DFT results

DFT (PBEsol) predicts that a random distribution of Nb on the Si sublattice of niobium disilicide (P6222, No. 180) (12.2 per 100 lattice sites, or 18% of the Si sites) has a shortest distance from Nb to the nearest Nb of 2.61 Å, a shortest distance from Nb to the nearest Si of 2.48 Å and a shortest distance from Si to the nearest Si of 2.45 Å.